Compound & Symmetry & Case & Theory & Computed bandgap [eV] \\
\hline
Ti2Au3 & No. 129 & - & hybrid DFT (HSE06) & 0.00 \\
GaAlSe3 & Cc & - & sX-LDA & 2.11 \\
La3Pd2Au3 & Cmcm & (010) surface, 10.5 Å film & WC & 0.00 \\
Cd3Zn2Se2Te3 & Imm2 & (100) surface, 8.7 Å film & r2SCAN+rVV10 & 1.73 \\
YAgS2 & P2/m & (100) surface, 6.5 Å film & DFT (r2SCAN) & 2.39 \\
(100)-oriented BaPtIn3 surface & No. 129 & film thickness 9.6 Å & DFT-PBEsol & 0.00 \\
(110)-oriented La4CSe3 surface & No. 13 & film thickness 10.7 Å & hybrid DFT (HSE06) & 0.00 \\
(11-20)-oriented LiBaInCl6 surface & No. 149 & film thickness 9.9 Å & HISS & 5.27 \\
ZrMoTe4 & No. 8 & two-dimensional (2D) nanosheet, N = 2 layers & DFT (LDA) & 0.00 \\
(100)-oriented CaRuCuSi2 surface & No. 119 & film thickness 6.0 Å & HSE03 & 0.00 \\
RbPt2Se3 & No. 166 & - & hybrid DFT (HSE06) & 1.81 \\
Rh8Ni6SnGe & Cmmm & - & BEEF-vdW & 0.00 \\
Ba2Au5Ga & - & (100) film, about 10 Å thick (on the ordered crystal's own axes), with Cu for the outermost Au & DFT (r2SCAN) & 0.00 \\
BaNiPdP4 & No. 119 & - & OFR2 & 0.00 \\
Co2Rh4Ni5 & No. 2 & - & DFT (r2SCAN) & 0.00 \\
LaScCu4 & P6/mmm & (10-10) surface, 11.0 Å film & DFT (r2SCAN) & 0.00 \\